Calculated properties

At the r2SCAN+rVV10 level, Mg2Cu (Pnma) shows a density ρ of 3.59 g cm⁻³, an energy above the lowest-energy combination of other phases of 66 meV atom⁻¹, a cohesive energy per atom of 2.60 eV per atom and a DOS at the Fermi level of 0.32 per eV per atom. At the r2SCAN level, rhombohedral ZrSc2YN4 (R3m) shows a heat of formation of -2.06 eV per atom. At the r2SCAN level, orthorhombic Sc2YLuO6 (Pmc21) (temperature: 300) shows a largest principal value of the r2SCAN BTE lattice thermal conductivity tensor at 300 K of 2.12 W/m-K, a lattice thermal conductivity along the least conductive direction at 300 K (BTE, r2SCAN) of 2.09 W/m-K, a κL,max/κL,min at 300 K (r2SCAN, BTE) of 1.01, an isotopically pure average lattice thermal conductivity at 300 K (r2SCAN, BTE) of 2.11 W/m-K, an average frequency-normalised phonon broadening at 300 K at the r2SCAN level of 4.7 % and a proportion of κL due to wave-like phonon tunnelling at 300 K (Boltzmann equation, r2SCAN) of 28 %. At the r2SCAN level, monoclinic Co2UPa (C2) shows a density ρ of 15.20 g cm⁻³, an energy above the lowest-energy combination of other phases of 6 meV atom⁻¹, a cohesive energy per atom of 5.49 eV per atom and a DOS at the Fermi level of 0.91 per eV per atom. At the the Bethe-Salpeter equation (on r2SCAN's bands) level, LiAcTi2O6 (Pmm2) shows a BSE binding energy of the lowest singlet exciton of 0.394 eV, an energy spacing from the lowest singlet exciton (S1) to the first nondark one of 394 meV and an exciton singlet–triplet splitting of 3.7 meV. At the r2SCAN level, orthorhombic Sn4NiSr (Cmcm) shows a magnetic moment of 0.00 μ_B/atom. According to r2SCAN+rVV10, cubic RhLiCs2F6 (Fm-3m) has a density ρ of 5.33 g cm⁻³, an energy above the lowest-energy combination of other phases of 29 meV atom⁻¹ and a cohesive energy per atom of 4.10 eV per atom. According to r2SCAN, tetragonal ordered K2Se0.5S0.5 (I41/amd) has a calculated Kane energy at the minimum direct band gap of 0.17 eV. At the HSE06 level, Mg2ZnTeO6 (R3) shows a magnetic moment of 0.00 μ_B/atom. At the r2SCAN level, monoclinic NpS3 (neptunium trisulfide) (P21/m) shows a cell volume per atom of 24.7 Å3/atom. According to r2SCAN, from the Fermi surface, cubic Pt2ZrLi (Fm-3m) has a mean plasma frequency of 7.05 eV. According to r2SCAN+rVV10, rhombohedral KBr3 (potassium tribromide) (R-3m) has a pressure dependence of the mean index of refraction d⟨n⟩/dP of 53.64 10⁻³ per GPa, a maximum acousto-optical figure of merit n⁶p²/(ρv³) for longitudinal sound waves of 165.67 10⁻¹⁵ s³/kg and a maximum n⁷p²/(ρv) for Brillouin scattering of 2297 10⁻⁹ m² s/kg. At the PBEsol level, Li4Be2GeSi (P-6m2) shows a line resistivity at 8 nm linewidth and 300 K (square cross-section) of 45.6 μΩ cm. At the r2SCAN level, tetragonal AlNaSiS4 (I-4) shows a shear modulus of elasticity of 15.9 GPa and a Young's modulus of 40.5 GPa. At the r2SCAN level, 3R-ScAgO2 shows a Fröhlich coupling constant for electrons of 1.24, an Eb of the large electron polaron of 87.7 meV, a Fröhlich polaron coupling constant αh of valence-band holes of 1.63, a large-polaron binding energy Ep (holes) of 117.2 meV, an ε∞ (polaron model input) of 5.38 and a static relative permittivity εs entering the polaron model of 12.2. At the HSE06 level, orthorhombic AlLi3As2 (Ibam) shows a calculated minimum direct energy gap of 2.00 eV. At the r2SCAN level, tetragonal KMgCl3 (potassium magnesium trichloride) (P4/mbm) shows a high-frequency relative permittivity of 2.67, a frequency of the lowest Γ-point optical mode of 47 1/cm, a highest zone-centre vibrational frequency including the LO shift of 349 1/cm and a mean polar phonon frequency of 69 1/cm. According to r2SCAN, tetragonal InAgGeSe4 (I-4) has a cell volume per atom of 28.2 Å3/atom. At the HSE06 level, tetragonal Cs3H3S2 (P4/mmm) shows a calculated energy band gap of 3.91 eV. According to HSE06, tetragonal CaRe2O8 (calcium perrhenate) (I-4) has a calculated energy band gap of 5.03 eV. According to r2SCAN+rVV10, rhombohedral MgLiCl3 (R-3) has a density ρ of 2.32 g cm⁻³, an energy above the lowest-energy combination of other phases of 9 meV atom⁻¹ and a cohesive energy per atom of 3.65 eV per atom. According to r2SCAN+rVV10, NASICON-type silver titanium phosphate has a magnetic moment of 0.00 μ_B/atom. At the r2SCAN level, hexagonal PbPdCa (P-62m) shows a spectral bandwidth of optical hyperbolicity of 0.00 eV, a C* of 11, a lightness in CIE L*a*b* colour space of 82, a color coordinate a* of -6, a CIELAB b* of 9 and a lowest of the three principal plasma energies of 3.35 eV. According to an optimally tuned hybrid, rhombohedral ScKO2 (R-3m) has a calculated energy band gap of 6.34 eV.